{"compound": "amorphous Sb26Ge18S56", "method": "r2SCAN with HSE06's shift", "remark": "a learned potential made the glass", "real part of the refractive index at 1550 nm": 2.732}
{"compound": "glassy In15As37Se48 (at.%)", "method": "r2SCAN with HSE06's shift", "remark": "a learned potential made the glass", "real part of the refractive index at 1550 nm": 3.104}
{"compound": "amorphous Ge25Sn12Te63", "method": "r2SCAN with HSE06's shift", "remark": "a learned potential made the glass", "real part of the refractive index at 1550 nm": 4.702}
{"compound": "amorphous Ge42S30Se28", "method": "r2SCAN with HSE06's shift", "remark": "a learned potential made the glass", "real part of the refractive index at 1550 nm": 2.724}